DFT results

r²SCAN+U run on Al3VO6 (space group P-1), (100) slab finished: surface energy σ = 1.69 J m-2
r2SCAN run on Al5Mo7N14 (space group Cmcm) finished: volume per atom = 9.6 Å^3/atom
r2SCAN run on LaY2Ag3F12 (space group P-6), (10-10) slab finished: surface energy σ = 0.63 J m-2
r2SCAN run on Ni3ReTe8 (space group P-3m1) finished: ΔH_f = -0.10 eV/atom